First-principles data

NiPbF₆ (R3̄)
functional: r2SCAN
net magnetic moment: 0.2 μB per atom

Fe₅Al₄Ge (P4/mmm)
functional: r2SCAN
remark: doubtful
elastic constant C44: 127.1 GPa
Poisson's ratio (Hill average): 0.270
longitudinal speed of sound in a polycrystal: 6.190 km/s
transverse speed of sound in a polycrystal: 3.475 km/s
elastic Debye temperature: 503.6 K

ZrOsCoGa (F4̄3m), with the lattice vectors of ZrFeCoGa
functional: PBEsol
net magnetic moment: 0.0 μB per atom

Mn₃Pt₂Fe₃ (R3̄m), at 3 GPa
functional: PBEsol
remark: not the ground state
volume: 12 Å³ per atom

Nb2FeCoNi2GaAl (Pmm2)
functional: SevenNet-0 (machine-learned potential)
formation energy: -0.4 eV per atom

MgScAu₄Zn₂ (R3̄m), ordered R3̄m structure with 100% unlike-atom pairs
functional: r2SCAN
volume: 17 Å³ per atom

Zr2RuNiBi2 (I-42d)
functional: LC-ωPBE
bulk modulus: 158 GPa

RbNiO₆I (P312), at 3 GPa
functional: LDA
hole mass (harmonic mean over directions): 3.545 m_e

Cu₃Mo₁₃ (Amm2), shear strain of +0.75% between the [100] and [001] directions
functional: HSE06
calculated band gap: 0.0 eV

BaCuZn₂ (Cmcm), (100) plane strained biaxially by +1%
functional: PET-OMat-S (machine-learned potential)
energy relative to the unstrained cell: 0.804 meV/atom
mean in-plane stress, positive in tension: 0.550 GPa

MgZr₂Mo (P4/mmm)
functional: SOGGA11
remark: doubtful: it relaxed to a cell whose proportions differ from the given one's by over 8%
lowest optical phonon at the zone centre (negative if imaginary): 59.65 cm⁻¹

NbPt2Al3 (P4/mmm)
functional: PET-OMat-S (machine-learned potential)
formation energy: -0.7 eV per atom